DFT results

r²SCAN gives Ca2Si5N8 (Cc, monoclinic) a band gap temperature coefficient near 300 K at fixed lattice (r2SCAN phonons) of -0.512 meV/K. r²SCAN gives BaBe(PO4)F (Cc, monoclinic) a band gap temperature coefficient near 300 K at fixed lattice (r2SCAN phonons) of -1.620 meV/K. r²SCAN gives dolomite-type MgSn(BO3)2 a band gap temperature coefficient near 300 K at fixed lattice (r2SCAN phonons) of -0.873 meV/K. r²SCAN gives Li2SrSe2 (P-3m1, trigonal) a band gap temperature coefficient near 300 K at fixed lattice (r2SCAN phonons) of -0.534 meV/K.